Simulation summary

cubic TiFeTe (No. 216) was studied in PET-OMAD-S (machine-learned potential), where its volume equals 16.5 Å³ per atom. Ca2Zn2AsS2Cl (Imm2) was studied in WC (remark: doubtful: it relaxed to a cell whose proportions differ from the given one's by over 8%), where its volume equals 20.7 Å³ per atom. Within HISS, Hg4MgSe4Te (Imm2) is found to have a volume of 29.5 Å³ per atom. cubic Y$_4$N$_3$ (No. 221) was studied in PET-MAD-S 1.6 (machine-learned potential), where its volume equals 17.1 Å³ per atom.